{"formula": "(101)-oriented α-cristobalite SiO2 with 4.9 single surface silanol groups per square nanometer", "case": "etch step (*O)SiF3 + HBr(g) → *OH + SiBrF3(g) (HBr breaking the last Si-O back bond; once the site has reacted with 2 HF), simulation box with 1.63 nm² in-plane area", "xc": "r2SCAN+rVV10", "calculated electronic gap of the starting thin slab model, counting surface states [eV]": 6.63, "calculated electronic band gap of the thin slab model at the end of the step, including surface states, with any evolved gas removed [eV]": 6.63}
{"formula": "β-Si3N4(10-10) functionalized with 4.5 NH2 and 4.5 NH per square nanometer", "case": "reaction NH2* + aniline → NHPh* + NH3 (surface group's replacement), simulation box cross-sectional area: 1.32 nm2", "xc": "HSE06-D3(BJ)//r2SCAN+rVV10", "calculated E_gap (thin slab, incl. surface states, before reaction) [eV]": 4.67, "pre-reaction HOMO level of the slab relative to E_vac [eV]": -5.52, "vacuum-aligned lowest empty level of the slab before the surface reaction [eV]": -0.85, "calculated gap between the highest occupied and lowest unoccupied levels of the reacted thin slab (surface states included, any gaseous product removed) [eV]": 4.46, "highest occupied orbital energy E_HOMO of the reacted slab (vacuum level at zero, any gaseous product desorbed) [eV]": -5.41, "lowest unoccupied orbital energy of the slab on the vacuum scale after the step, once any gaseous product has left [eV]": -0.95}
{"formula": "H/Si(110) at a coverage of one H on every top-layer Si atom", "case": "etch step (*Si)(*SiH)SiCl2 + Cl2(g) → (*SiH)SiCl3 + *SiCl (Cl2 breaking the Si-Si back bond; once the site has reacted with 1 HCl), simulation box with 1.25 nm² in-plane area", "xc": "HSE06-D3(BJ)//r2SCAN+rVV10", "remark": "its k-points omit Γ, so the gap may be too wide", "calculated electronic gap of the starting thin slab model, counting surface states [eV]": 2.47, "E_HOMO (slab, before reaction, vs. vacuum) [eV]": -5.81, "LUMO level of the slab before the etch step (E_vac = 0) [eV]": -3.34, "calculated energy gap E_g of the thin slab with its surface states at the transition state [eV]": 1.51, "calculated E_g of the thin slab with adsorbed products, surface states included [eV]": 2.53}
{"formula": "dimerized Si0.5Ge0.5(100)-(2×1) with all dimer atoms singly capped by hydrogen", "case": "etch step (*Ge)(*GeH)(*Si)SiH + HF(g) → (*Ge)(*GeH)SiHF + *SiH (HF breaking the Si-Si back bond), reacting Si initially bonded to H (1.49 Å), Si (2.36 Å), Ge (2.40 Å) and Ge (2.45 Å), breaking the 2.36 Å bond, cell area 1.22 nm²", "xc": "r2SCAN+rVV10", "remark": "its k-points omit Γ, so the gap may be too wide; one random arrangement of the alloy", "calculated electronic gap of the starting thin slab model, counting surface states [eV]": 1.68, "calculated energy gap E_g of the thin slab with its surface states at the transition state [eV]": 1.69, "calculated E_g of the thin slab with adsorbed products, surface states included [eV]": 1.75}